Relaxed structures from a DFT study of Cu(hfac)(vtms) adsorbed on Al-terminated θ-CuAl2(001) precovered with 1.6 CH3CH(CH2)CH3 per nm²

They can include metastable forms and reference structures, such as a clean host or a free molecule. Learned potentials proposed many of the starting structures, and made any amorphous part.

A slab (Al80C22Cu31F6H40O2Si), relaxed in rev-vdW-DF2 with the first 60 atoms held:
182
Lattice="13.5152 0 0 0 13.5152 0 0 0 27.5" pbc="T T F"
Al 2.275 0.068 6
Al 5.474 0.428 6
Al 13.447 2.275 6
Al 3.131 2.635 6
Al 7.681 2.771 6
Al 10.88 3.131 6
Al 5.338 4.978 6
Al 8.537 5.338 6
Al 13.087 5.474 6
Al 2.771 5.834 6
Al 10.744 7.681 6
Al 0.428 8.041 6
Al 4.978 8.177 6
Al 8.177 8.537 6
Al 2.635 10.384 6
Al 5.834 10.744 6
Al 10.384 10.88 6
Al 0.068 11.24 6
Al 8.041 13.087 6
Al 11.24 13.447 6
Cu 0 0 7.218
Cu 9.461 1.352 7.218
Cu 5.406 2.703 7.218
Cu 1.352 4.055 7.218
Cu 10.812 5.406 7.218
Cu 6.758 6.758 7.218
Cu 2.703 8.109 7.218
Cu 12.164 9.461 7.218
Cu 8.109 10.812 7.218
Cu 4.055 12.164 7.218
Al 3.987 0.924 8.435
Al 7.186 1.284 8.435
Al 11.736 1.419 8.435
Al 1.419 1.779 8.435
Al 9.393 3.627 8.435
Al 12.591 3.987 8.435
Al 3.627 4.122 8.435
Al 6.826 4.482 8.435
Al 1.284 6.33 8.435
Al 4.482 6.69 8.435
Al 9.033 6.826 8.435
Al 12.232 7.186 8.435
Al 6.69 9.033 8.435
Al 9.889 9.393 8.435
Al 0.924 9.529 8.435
Al 4.122 9.889 8.435
Al 12.096 11.736 8.435
Al 1.779 12.096 8.435
Al 6.33 12.232 8.435
Al 9.529 12.591 8.435
Cu 0 0 9.653
Cu 9.461 1.352 9.653
Cu 5.406 2.703 9.653
Cu 1.352 4.055 9.653
Cu 10.812 5.406 9.653
Cu 6.758 6.758 9.653
Cu 2.703 8.109 9.653
Cu 12.164 9.461 9.653
Cu 8.109 10.812 9.653
Cu 4.055 12.164 9.653
Al 2.275 0.057 10.84
Al 5.492 0.41 10.794
Al 13.401 2.273 10.795
Al 3.123 2.602 10.794
Al 7.666 2.756 10.839
Al 10.866 3.114 10.812
Al 8.51 5.297 10.798
Al 13.068 5.486 10.835
Al 2.798 5.819 10.818
Al 10.741 7.699 10.83
Al 4.988 8.244 10.781
Al 8.216 8.539 10.761
Al 2.622 10.383 10.791
Al 10.391 10.894 10.832
Al 0.099 11.222 10.777
Al 8.02 13.074 10.796
Al 5.384 4.947 10.895
Al 0.407 8.04 10.868
Al 5.865 10.81 10.928
Al 11.248 13.478 10.898
Cu 13.5 0.016 12.149
Cu 9.465 1.341 12.148
Cu 1.305 4.045 12.118
Cu 10.79 5.408 12.123
Cu 6.748 6.719 12.119
Cu 2.638 8.106 12.139
Cu 12.177 9.449 12.087
Cu 5.44 2.715 12.157
Cu 8.12 10.782 12.174
Cu 4.082 12.16 12.158
Al 7.102 1.025 13.009
Al 9.199 3.674 12.998
Al 12.467 3.748 13.014
Al 1.066 6.324 13.046
Al 4.439 6.654 13.029
Al 9.032 7.029 12.953
Al 1.735 11.927 13.008
Al 3.967 0.939 13.08
Al 1.468 1.765 13.072
Al 3.597 4.145 13.063
Al 6.635 8.992 13.056
Al 4.115 9.842 13.085
Al 12.117 11.705 13.071
Al 9.571 12.555 13.067
Al 11.944 7.256 13.335
Al 0.852 9.437 13.348
Al 10.037 9.618 13.421
Al 6.675 4.552 13.545
Al 11.649 1.181 13.561
Al 6.255 11.996 13.57
O 11.429 7.74 14.998
O 0.504 9.14 15.146
Cu 0.179 7.09 15.181
C 10.874 9.003 15.327
C 11.368 0.889 15.543
H 0.444 2.012 15.519
H 7.625 2.245 15.459
C 6.367 4.829 15.535
H 3.219 7.372 15.484
C 6.277 11.567 15.544
H 6.769 10.583 15.644
H 4.262 13.496 15.553
H 10.268 0.894 15.673
H 9.176 4.312 15.686
H 5.297 4.609 15.699
H 6.48 5.919 15.697
H 4.197 10.99 15.734
H 11.703 13.389 15.826
F 8.785 7.947 15.906
C 11.837 9.96 15.906
C 13.193 9.966 15.858
H 6.972 12.295 16.011
H 11.739 2.931 16.141
F 1.401 11.618 16.118
H 0.327 4.676 16.203
H 6.06 2.214 16.313
C 4.952 11.562 16.32
C 7.106 2.549 16.389
H 2.765 4.42 16.375
C 9.772 8.775 16.358
C 0.011 1.792 16.514
C 12.001 1.913 16.497
H 12.214 5.511 16.504
C 13.309 5.574 16.529
C 3.325 7.659 16.544
H 11.395 10.733 16.538
C 4.411 12.978 16.519
C 7.198 4.063 16.582
C 8.656 4.525 16.639
H 3.03 8.714 16.636
F 9.168 9.943 16.712
H 0.32 0.771 16.787
H 8.731 5.607 16.82
H 4.391 7.569 16.812
C 0.458 10.877 16.776
H 3.444 12.978 17.043
H 5.125 0.064 17.107
H 7.584 2.002 17.218
H 0.469 2.49 17.231
C 0.45 6.595 17.198
H 9.207 4.002 17.437
C 2.874 4.758 17.42
F 10.231 8.203 17.511
H 5.468 9.831 17.549
F 13.198 11.749 17.459
H 6.755 4.287 17.575
Si 2.29 6.533 17.64
H 3.94 4.673 17.682
H 13.333 7.359 17.677
F 1.149 10.143 17.701
C 5.103 10.861 17.676
H 10.35 1.848 17.928
C 11.447 1.761 17.919
H 2.312 4.063 18.061
H 4.144 10.822 18.218
H 11.708 0.771 18.329
H 5.83 11.4 18.305
H 11.857 2.528 18.597
C 2.446 7.078 19.43
H 2.076 8.107 19.559
H 3.499 7.058 19.752
H 1.873 6.424 20.104

A slab (Al80C22Cu31F6H40O2Si), relaxed in rev-vdW-DF2 with the first 60 atoms held:
182
Lattice="13.5152 0 0 0 13.5152 0 0 0 27.5" pbc="T T F"
Al 2.275 0.068 6
Al 5.474 0.428 6
Al 13.447 2.275 6
Al 3.131 2.635 6
Al 7.681 2.771 6
Al 10.88 3.131 6
Al 5.338 4.978 6
Al 8.537 5.338 6
Al 13.087 5.474 6
Al 2.771 5.834 6
Al 10.744 7.681 6
Al 0.428 8.041 6
Al 4.978 8.177 6
Al 8.177 8.537 6
Al 2.635 10.384 6
Al 5.834 10.744 6
Al 10.384 10.88 6
Al 0.068 11.24 6
Al 8.041 13.087 6
Al 11.24 13.447 6
Cu 0 0 7.218
Cu 9.461 1.352 7.218
Cu 5.406 2.703 7.218
Cu 1.352 4.055 7.218
Cu 10.812 5.406 7.218
Cu 6.758 6.758 7.218
Cu 2.703 8.109 7.218
Cu 12.164 9.461 7.218
Cu 8.109 10.812 7.218
Cu 4.055 12.164 7.218
Al 3.987 0.924 8.435
Al 7.186 1.284 8.435
Al 11.736 1.419 8.435
Al 1.419 1.779 8.435
Al 9.393 3.627 8.435
Al 12.591 3.987 8.435
Al 3.627 4.122 8.435
Al 6.826 4.482 8.435
Al 1.284 6.33 8.435
Al 4.482 6.69 8.435
Al 9.033 6.826 8.435
Al 12.232 7.186 8.435
Al 6.69 9.033 8.435
Al 9.889 9.393 8.435
Al 0.924 9.529 8.435
Al 4.122 9.889 8.435
Al 12.096 11.736 8.435
Al 1.779 12.096 8.435
Al 6.33 12.232 8.435
Al 9.529 12.591 8.435
Cu 0 0 9.653
Cu 9.461 1.352 9.653
Cu 5.406 2.703 9.653
Cu 1.352 4.055 9.653
Cu 10.812 5.406 9.653
Cu 6.758 6.758 9.653
Cu 2.703 8.109 9.653
Cu 12.164 9.461 9.653
Cu 8.109 10.812 9.653
Cu 4.055 12.164 9.653
Al 2.273 0.058 10.838
Al 5.493 0.409 10.798
Al 13.396 2.275 10.788
Al 3.12 2.604 10.795
Al 7.667 2.756 10.845
Al 10.857 3.114 10.825
Al 8.51 5.293 10.802
Al 13.07 5.489 10.838
Al 2.796 5.821 10.818
Al 10.739 7.698 10.833
Al 4.988 8.248 10.779
Al 8.216 8.538 10.762
Al 2.622 10.385 10.792
Al 10.389 10.889 10.838
Al 0.097 11.221 10.781
Al 8.021 13.073 10.799
Al 5.375 4.949 10.885
Al 0.409 8.042 10.872
Al 5.868 10.812 10.93
Al 11.245 13.474 10.894
Cu 13.497 0.013 12.147
Cu 9.464 1.341 12.148
Cu 1.309 4.047 12.115
Cu 10.789 5.401 12.123
Cu 6.745 6.724 12.108
Cu 2.642 8.111 12.138
Cu 12.177 9.449 12.088
Cu 5.43 2.709 12.151
Cu 8.123 10.779 12.177
Cu 4.083 12.162 12.158
Al 7.106 1.034 13.012
Al 9.193 3.675 13.031
Al 12.477 3.747 13.01
Al 4.439 6.658 13.027
Al 9.029 7.015 12.956
Al 1.738 11.934 13.009
Al 3.948 0.941 13.074
Al 1.449 1.771 13.074
Al 3.596 4.144 13.069
Al 1.089 6.322 13.053
Al 6.642 8.989 13.059
Al 4.122 9.845 13.083
Al 12.113 11.703 13.077
Al 9.569 12.554 13.073
Al 11.973 7.238 13.314
Al 0.855 9.444 13.346
Al 10.032 9.585 13.422
Al 6.627 4.554 13.513
Al 11.646 1.167 13.552
Al 6.263 12.002 13.566
O 11.469 7.71 14.981
O 0.506 9.153 15.144
Cu 0.202 7.099 15.182
C 10.884 8.954 15.325
H 4.304 0.042 15.511
C 11.348 0.994 15.545
H 7.175 2.174 15.485
C 6.486 4.871 15.504
H 3.243 7.418 15.479
C 6.274 11.584 15.542
H 0.523 1.744 15.553
H 6.603 5.967 15.617
H 10.25 1.081 15.66
H 6.739 10.588 15.651
H 4.182 11.056 15.735
H 11.929 3.037 15.93
H 8.516 4.243 15.922
H 5.465 4.631 15.85
F 8.869 7.774 15.923
C 11.825 9.931 15.907
C 13.181 9.965 15.854
H 11.616 13.496 15.898
H 6.987 12.297 16.003
F 1.361 11.649 16.114
H 0.388 4.695 16.22
C 4.947 11.621 16.313
C 12.047 2.046 16.419
C 7.511 4.142 16.387
H 2.841 4.467 16.377
C 9.796 8.676 16.359
C 0.028 1.756 16.544
C 7.186 2.651 16.483
H 12.268 5.513 16.522
C 13.362 5.588 16.542
C 3.358 7.705 16.538
H 11.365 10.692 16.541
C 4.437 13.052 16.486
H 3.059 8.759 16.634
F 9.118 9.81 16.69
H 4.426 7.619 16.797
C 0.429 10.892 16.77
H 6.184 2.503 16.922
H 0.196 0.767 16.998
H 3.467 13.082 17.005
H 5.161 0.134 17.065
H 7.916 2.108 17.102
H 0.543 2.508 17.161
C 0.494 6.621 17.202
C 2.928 4.802 17.424
F 13.152 11.752 17.45
F 10.289 8.159 17.523
Si 2.335 6.575 17.641
H 5.426 9.902 17.574
H 10.338 2.4 17.732
H 3.99 4.721 17.706
H 7.86 5.833 17.726
H 13.371 7.381 17.678
F 1.131 10.173 17.698
C 5.079 10.941 17.681
C 11.406 2.146 17.809
C 7.592 4.768 17.785
H 2.357 4.103 18.054
H 4.117 10.929 18.22
H 11.486 1.184 18.341
H 6.62 4.688 18.3
H 5.813 11.477 18.305
H 11.897 2.917 18.425
H 8.346 4.26 18.409
C 2.494 7.124 19.429
H 2.117 8.15 19.557
H 3.548 7.111 19.747
H 1.927 6.467 20.106

A slab (Al80C22Cu31F6H40O2Si), relaxed in rev-vdW-DF2 with the first 60 atoms held:
182
Lattice="13.5152 0 0 0 13.5152 0 0 0 27.5" pbc="T T F"
Al 2.275 0.068 6
Al 5.474 0.428 6
Al 13.447 2.275 6
Al 3.131 2.635 6
Al 7.681 2.771 6
Al 10.88 3.131 6
Al 5.338 4.978 6
Al 8.537 5.338 6
Al 13.087 5.474 6
Al 2.771 5.834 6
Al 10.744 7.681 6
Al 0.428 8.041 6
Al 4.978 8.177 6
Al 8.177 8.537 6
Al 2.635 10.384 6
Al 5.834 10.744 6
Al 10.384 10.88 6
Al 0.068 11.24 6
Al 8.041 13.087 6
Al 11.24 13.447 6
Cu 0 0 7.218
Cu 9.461 1.352 7.218
Cu 5.406 2.703 7.218
Cu 1.352 4.055 7.218
Cu 10.812 5.406 7.218
Cu 6.758 6.758 7.218
Cu 2.703 8.109 7.218
Cu 12.164 9.461 7.218
Cu 8.109 10.812 7.218
Cu 4.055 12.164 7.218
Al 3.987 0.924 8.435
Al 7.186 1.284 8.435
Al 11.736 1.419 8.435
Al 1.419 1.779 8.435
Al 9.393 3.627 8.435
Al 12.591 3.987 8.435
Al 3.627 4.122 8.435
Al 6.826 4.482 8.435
Al 1.284 6.33 8.435
Al 4.482 6.69 8.435
Al 9.033 6.826 8.435
Al 12.232 7.186 8.435
Al 6.69 9.033 8.435
Al 9.889 9.393 8.435
Al 0.924 9.529 8.435
Al 4.122 9.889 8.435
Al 12.096 11.736 8.435
Al 1.779 12.096 8.435
Al 6.33 12.232 8.435
Al 9.529 12.591 8.435
Cu 0 0 9.653
Cu 9.461 1.352 9.653
Cu 5.406 2.703 9.653
Cu 1.352 4.055 9.653
Cu 10.812 5.406 9.653
Cu 6.758 6.758 9.653
Cu 2.703 8.109 9.653
Cu 12.164 9.461 9.653
Cu 8.109 10.812 9.653
Cu 4.055 12.164 9.653
Al 2.309 0.162 10.741
Al 7.983 13.074 10.744
Al 5.449 0.419 10.839
Al 13.438 2.273 10.784
Al 7.673 2.777 10.841
Al 10.9 3.103 10.773
Al 5.309 4.953 10.821
Al 2.786 5.808 10.806
Al 10.74 7.666 10.791
Al 0.419 8.018 10.83
Al 4.982 8.197 10.805
Al 8.22 8.496 10.763
Al 2.639 10.404 10.82
Al 10.379 10.893 10.842
Al 0.093 11.257 10.836
Al 3.163 2.701 10.913
Al 8.559 5.35 10.878
Al 13.082 5.454 10.864
Al 5.819 10.754 10.884
Al 11.224 13.485 10.877
Cu 13.421 0.067 12.149
Cu 9.42 1.32 12.123
Cu 1.353 4.041 12.147
Cu 10.815 5.398 12.144
Cu 6.786 6.697 12.133
Cu 2.702 8.117 12.119
Cu 12.175 9.48 12.149
Cu 8.079 10.769 12.141
Cu 4.079 12.178 12.097
Cu 5.378 2.624 12.194
Al 7.109 0.917 13.011
Al 1.566 1.71 13.027
Al 12.514 3.674 12.999
Al 4.419 6.526 13.002
Al 6.647 8.963 12.959
Al 9.809 9.088 13.002
Al 11.936 11.774 13.04
Al 9.387 3.587 13.059
Al 6.864 4.388 13.062
Al 1.249 6.33 13.095
Al 12.262 7.183 13.102
Al 0.984 9.677 13.074
Al 1.797 12.327 13.069
Al 9.41 12.563 13.109
Al 4.064 9.878 13.173
Al 4.111 0.777 13.434
Al 3.567 3.945 13.498
Al 6.181 11.894 13.534
Al 11.509 1.191 13.588
Al 8.957 6.497 13.562
O 4.158 10.229 14.958
Cu 2.179 10.906 15.016
O 4.58 0.622 15.156
H 5.877 5.008 15.336
F 6.658 9.019 15.302
C 5.32 11.074 15.33
H 11.313 5.19 15.434
H 9.518 13.195 15.39
H 8.861 2.115 15.497
C 3.321 3.822 15.491
C 11.333 0.869 15.579
H 2.224 3.807 15.642
C 8.776 6.306 15.562
H 2.095 8.064 15.708
H 12.146 0.167 15.836
H 3.693 2.841 15.819
H 8.43 5.293 15.833
H 7.942 6.987 15.812
H 12.71 9.301 15.807
H 3.658 5.911 15.943
H 10.52 7.535 15.929
H 13.411 11.739 15.945
C 9.998 0.359 16.145
H 11.598 1.825 16.072
C 6.281 10.141 16.06
H 1.179 13.043 16.23
C 4.574 13.368 16.227
C 0.901 11.985 16.302
C 9.009 1.497 16.4
C 3.947 4.923 16.358
C 5.474 4.854 16.357
C 11.007 5.504 16.447
C 10.012 6.667 16.4
F 7.436 10.765 16.383
C 4.897 12.065 16.365
H 8.023 1.116 16.712
H 5.83 3.873 16.709
C 2.116 8.053 16.811
H 10.548 4.63 16.941
C 12.768 9.17 16.901
H 5.92 5.637 16.991
H 11.919 5.766 17.008
H 1.781 7.058 17.141
H 3.165 8.184 17.121
H 12.41 8.154 17.125
C 1.626 11.088 17.064
H 9.386 2.16 17.197
F 5.786 9.592 17.199
H 10.83 12.15 17.192
F 2.889 1.111 17.349
H 12.067 9.88 17.367
H 4.815 11.677 17.382
C 10.189 13.021 17.403
C 4.154 0.619 17.479
Si 1.004 9.375 17.545
H 2.526 11.472 17.558
F 4.975 1.68 17.697
H 2.323 4.894 17.823
C 3.423 4.853 17.799
C 9.61 7.087 17.819
H 8.945 7.965 17.798
H 9.226 12.652 17.789
H 10.675 0.098 18.196
H 3.73 3.91 18.275
H 9.069 6.267 18.32
H 3.812 5.686 18.409
H 10.488 7.338 18.435
F 4.165 13.39 18.611
C 1.047 9.268 19.42
H 0.701 8.279 19.759
H 2.069 9.414 19.802
H 0.401 10.03 19.881

A slab (Al80C22Cu31F6H40O2Si), relaxed in rev-vdW-DF2 with the first 60 atoms held:
182
Lattice="13.5152 0 0 0 13.5152 0 0 0 27.5" pbc="T T F"
Al 2.275 0.068 6
Al 5.474 0.428 6
Al 13.447 2.275 6
Al 3.131 2.635 6
Al 7.681 2.771 6
Al 10.88 3.131 6
Al 5.338 4.978 6
Al 8.537 5.338 6
Al 13.087 5.474 6
Al 2.771 5.834 6
Al 10.744 7.681 6
Al 0.428 8.041 6
Al 4.978 8.177 6
Al 8.177 8.537 6
Al 2.635 10.384 6
Al 5.834 10.744 6
Al 10.384 10.88 6
Al 0.068 11.24 6
Al 8.041 13.087 6
Al 11.24 13.447 6
Cu 0 0 7.218
Cu 9.461 1.352 7.218
Cu 5.406 2.703 7.218
Cu 1.352 4.055 7.218
Cu 10.812 5.406 7.218
Cu 6.758 6.758 7.218
Cu 2.703 8.109 7.218
Cu 12.164 9.461 7.218
Cu 8.109 10.812 7.218
Cu 4.055 12.164 7.218
Al 3.987 0.924 8.435
Al 7.186 1.284 8.435
Al 11.736 1.419 8.435
Al 1.419 1.779 8.435
Al 9.393 3.627 8.435
Al 12.591 3.987 8.435
Al 3.627 4.122 8.435
Al 6.826 4.482 8.435
Al 1.284 6.33 8.435
Al 4.482 6.69 8.435
Al 9.033 6.826 8.435
Al 12.232 7.186 8.435
Al 6.69 9.033 8.435
Al 9.889 9.393 8.435
Al 0.924 9.529 8.435
Al 4.122 9.889 8.435
Al 12.096 11.736 8.435
Al 1.779 12.096 8.435
Al 6.33 12.232 8.435
Al 9.529 12.591 8.435
Cu 0 0 9.653
Cu 9.461 1.352 9.653
Cu 5.406 2.703 9.653
Cu 1.352 4.055 9.653
Cu 10.812 5.406 9.653
Cu 6.758 6.758 9.653
Cu 2.703 8.109 9.653
Cu 12.164 9.461 9.653
Cu 8.109 10.812 9.653
Cu 4.055 12.164 9.653
Al 2.276 0.054 10.834
Al 5.496 0.408 10.793
Al 13.392 2.275 10.787
Al 3.118 2.598 10.787
Al 7.669 2.756 10.844
Al 10.852 3.121 10.815
Al 8.513 5.3 10.795
Al 13.064 5.486 10.84
Al 2.796 5.818 10.814
Al 10.744 7.698 10.833
Al 4.989 8.241 10.783
Al 8.218 8.537 10.761
Al 2.63 10.381 10.794
Al 10.393 10.898 10.822
Al 0.109 11.22 10.768
Al 8.025 13.077 10.801
Al 5.383 4.943 10.897
Al 0.411 8.036 10.867
Al 5.868 10.808 10.928
Al 11.249 13.488 10.905
Cu 13.503 0.017 12.14
Cu 5.43 2.705 12.145
Cu 1.291 4.04 12.117
Cu 10.789 5.411 12.133
Cu 6.75 6.707 12.132
Cu 2.642 8.104 12.138
Cu 12.185 9.447 12.081
Cu 9.473 1.354 12.169
Cu 8.124 10.781 12.173
Cu 4.088 12.157 12.158
Al 7.101 1.033 13.015
Al 9.171 3.7 13.02
Al 12.45 3.722 13.006
Al 4.433 6.642 13.022
Al 9.036 7.042 12.958
Al 12.121 11.703 13.043
Al 1.739 11.941 13.005
Al 3.964 0.935 13.077
Al 1.465 1.762 13.068
Al 3.581 4.138 13.05
Al 1.07 6.32 13.053
Al 6.641 8.989 13.056
Al 4.121 9.84 13.085
Al 9.577 12.557 13.06
Al 11.948 7.265 13.348
Al 0.864 9.449 13.333
Al 10.057 9.644 13.426
Al 11.665 1.175 13.602
Al 6.631 4.527 13.567
Al 6.262 11.996 13.567
O 11.445 7.774 15.008
O 0.535 9.168 15.134
Cu 0.206 7.121 15.181
C 10.903 9.044 15.33
C 11.557 0.576 15.546
H 7.94 2.424 15.521
C 6.109 4.646 15.529
H 3.276 7.366 15.487
C 6.294 11.573 15.542
H 4.289 0 15.553
H 0.273 2.374 15.577
H 5.121 4.15 15.586
H 6.778 10.584 15.642
H 12.044 13.099 15.57
H 5.918 5.716 15.738
H 10.486 0.384 15.758
H 4.213 11.012 15.753
H 11.377 3.349 15.94
H 8.913 4.84 15.863
F 8.791 8.035 15.903
C 11.876 9.995 15.906
C 13.231 9.993 15.853
H 7.001 12.295 16.001
F 1.437 11.65 16.106
H 0.694 0.802 16.312
H 6.366 2.012 16.254
H 0.302 4.747 16.314
C 4.976 11.583 16.328
C 7.3 2.577 16.41
H 2.729 4.456 16.442
C 9.798 8.835 16.362
C 0.12 1.73 16.465
C 3.376 7.689 16.538
H 11.441 10.769 16.542
C 4.445 13.004 16.522
C 7.018 4.065 16.625
H 12.219 5.647 16.575
C 13.314 5.675 16.599
H 3.086 8.748 16.591
C 12.146 1.443 16.671
F 9.221 10.015 16.724
C 8.306 4.873 16.786
H 4.439 7.605 16.817
C 0.507 10.896 16.771
C 11.343 2.729 16.855
H 8.085 5.928 16.998
H 5.167 0.09 17.099
H 10.286 2.502 17.057
H 3.483 13.013 17.055
C 0.485 6.705 17.22
H 7.825 2.134 17.271
H 0.553 2.258 17.329
C 2.857 4.814 17.478
F 10.244 8.245 17.51
F 13.258 11.757 17.478
H 12.059 0.864 17.612
H 6.464 4.149 17.584
H 8.927 4.483 17.607
H 5.495 9.859 17.567
H 11.728 3.335 17.689
H 3.922 4.702 17.732
Si 2.322 6.608 17.661
H 13.392 7.508 17.663
F 1.217 10.156 17.674
C 5.134 10.892 17.688
H 2.278 4.152 18.139
H 4.179 10.86 18.238
H 5.868 11.432 18.308
C 2.5 7.187 19.439
H 2.157 8.227 19.548
H 3.553 7.145 19.757
H 1.913 6.562 20.128

A slab (Al80C22Cu31F6H40O2Si), relaxed in rev-vdW-DF2 with the first 60 atoms held:
182
Lattice="13.5152 0 0 0 13.5152 0 0 0 35" pbc="T T F"
Al 2.275 0.068 6
Al 5.474 0.428 6
Al 13.447 2.275 6
Al 3.131 2.635 6
Al 7.681 2.771 6
Al 10.88 3.131 6
Al 5.338 4.978 6
Al 8.537 5.338 6
Al 13.087 5.474 6
Al 2.771 5.834 6
Al 10.744 7.681 6
Al 0.428 8.041 6
Al 4.978 8.177 6
Al 8.177 8.537 6
Al 2.635 10.384 6
Al 5.834 10.744 6
Al 10.384 10.88 6
Al 0.068 11.24 6
Al 8.041 13.087 6
Al 11.24 13.447 6
Cu 0 0 7.218
Cu 9.461 1.352 7.218
Cu 5.406 2.703 7.218
Cu 1.352 4.055 7.218
Cu 10.812 5.406 7.218
Cu 6.758 6.758 7.218
Cu 2.703 8.109 7.218
Cu 12.164 9.461 7.218
Cu 8.109 10.812 7.218
Cu 4.055 12.164 7.218
Al 3.987 0.924 8.435
Al 7.186 1.284 8.435
Al 11.736 1.419 8.435
Al 1.419 1.779 8.435
Al 9.393 3.627 8.435
Al 12.591 3.987 8.435
Al 3.627 4.122 8.435
Al 6.826 4.482 8.435
Al 1.284 6.33 8.435
Al 4.482 6.69 8.435
Al 9.033 6.826 8.435
Al 12.232 7.186 8.435
Al 6.69 9.033 8.435
Al 9.889 9.393 8.435
Al 0.924 9.529 8.435
Al 4.122 9.889 8.435
Al 12.096 11.736 8.435
Al 1.779 12.096 8.435
Al 6.33 12.232 8.435
Al 9.529 12.591 8.435
Cu 0 0 9.653
Cu 9.461 1.352 9.653
Cu 5.406 2.703 9.653
Cu 1.352 4.055 9.653
Cu 10.812 5.406 9.653
Cu 6.758 6.758 9.653
Cu 2.703 8.109 9.653
Cu 12.164 9.461 9.653
Cu 8.109 10.812 9.653
Cu 4.055 12.164 9.653
Al 2.285 0.09 10.812
Al 5.502 0.44 10.78
Al 13.429 2.304 10.79
Al 3.128 2.627 10.824
Al 10.908 3.138 10.768
Al 5.325 4.98 10.804
Al 8.539 5.305 10.825
Al 2.789 5.826 10.804
Al 10.715 7.708 10.775
Al 0.398 7.987 10.789
Al 5.001 8.211 10.801
Al 8.204 8.552 10.78
Al 2.626 10.4 10.815
Al 0.082 11.239 10.805
Al 8.024 13.111 10.763
Al 11.222 13.424 10.82
Al 7.669 2.727 10.896
Al 13.066 5.419 10.898
Al 5.855 10.759 10.856
Al 10.363 10.851 10.889
Cu 13.508 0.022 12.123
Cu 9.444 1.367 12.132
Cu 1.322 4.059 12.149
Cu 10.82 5.423 12.135
Cu 6.783 6.763 12.114
Cu 2.714 8.123 12.117
Cu 12.129 9.482 12.133
Cu 8.125 10.821 12.145
Cu 4.085 12.167 12.138
Cu 5.433 2.688 12.153
Al 11.802 1.673 12.971
Al 6.911 4.49 13.044
Al 1.227 6.384 13.037
Al 9.116 7.09 12.991
Al 6.444 12.537 12.969
Al 3.946 0.94 13.075
Al 1.446 1.782 13.094
Al 9.419 3.654 13.069
Al 3.639 4.17 13.081
Al 4.491 6.657 13.07
Al 12.24 7.221 13.058
Al 6.729 9.029 13.111
Al 0.929 9.583 13.052
Al 4.224 9.859 13.07
Al 12.04 11.794 13.058
Al 1.78 12.076 13.088
Al 9.541 12.637 13.071
Al 12.631 4.237 13.54
Al 7.293 1.542 13.603
Al 9.964 9.642 13.557
H 12.1 10.782 15.449
C 12.923 4.424 15.534
C 10.066 10.024 15.54
C 7.391 2.007 15.582
H 0.038 2.348 15.626
H 0.345 4.998 15.647
H 12.196 8.264 15.568
H 5.361 13.508 15.619
H 11.036 2.401 15.726
H 6.749 2.899 15.711
H 9.435 10.915 15.708
H 7.818 12.699 15.672
H 8.425 2.357 15.765
H 12.127 5.046 15.985
H 9.55 9.189 16.052
C 11.45 10.233 16.174
C 13.041 3.086 16.286
C 12.137 8.899 16.47
C 5.558 0.532 16.565
H 4.881 1.4 16.604
C 11.664 2.513 16.627
C 7.96 13.269 16.609
H 9.015 0.067 16.658
C 7.024 0.962 16.651
H 13.163 9.041 16.844
H 11.741 1.525 17.107
H 11.569 8.336 17.23
H 10.962 12.092 17.208
H 11.128 3.189 17.316
H 1.391 3.586 17.308
C 11.381 11.1 17.434
H 7.772 12.578 17.446
H 5.289 13.368 17.389
C 0.382 3.218 17.55
H 7.162 1.444 17.639
H 12.379 11.243 17.88
H 0.489 2.249 18.065
H 10.734 10.629 18.193
H 13.44 3.932 18.253
F 9.428 1.388 19.198
F 11.246 0.245 19.598
C 10.272 0.986 20.176
H 12.847 1.731 20.44
C 10.817 2.208 20.945
F 1.116 4.796 20.852
F 9.58 0.174 21.009
C 12.2 2.428 20.963
F 1.426 2.638 20.993
O 9.905 2.898 21.49
C 12.78 3.519 21.62
C 0.796 3.69 21.564
O 12.201 4.442 22.272
H 7.943 5.535 22.395
Cu 10.282 4.502 22.503
F 1.299 3.843 22.811
H 9.891 6.955 22.902
C 8.613 5.282 23.223
C 9.711 6.087 23.555
H 8.21 4.554 23.934
H 12.895 5.923 24.325
H 12.426 7.625 24.526
C 12.364 6.626 24.983
Si 10.581 6.107 25.231
H 11.025 3.649 25.406
H 12.897 6.667 25.945
H 9.712 8.36 25.879
C 10.481 4.397 26.004
H 9.442 4.052 26.115
C 9.683 7.352 26.319
H 8.627 7.074 26.453
H 10.931 4.407 27.009
H 10.147 7.408 27.316
